First-principles data

| formula | symmetry | case | method | result |
|---|---|---|---|---|
| Ag₃In | Pmmm, #47 | - | HISS | N(E) within ~0.2 eV of EF 0.252 states/eV per atom; Fermi-surface average of vF 12.66 10⁵ m/s |
| SnInCu₂Ni₂ | I4mm, #107 | - | HSE06 | N(E) within ~0.2 eV of EF 0.307 states/eV per atom |
| Ru₂V | Immm, #71 | - | OFR2 | N(E) within ~0.2 eV of EF 1.346 states/eV per atom; Fermi-surface average of vF 3.306 10⁵ m/s |
| InMgCa | P4/nmm, #129 | external pressure of 4 GPa | MS-PBEl | N(E) within ~0.2 eV of EF 0.393 states/eV per atom |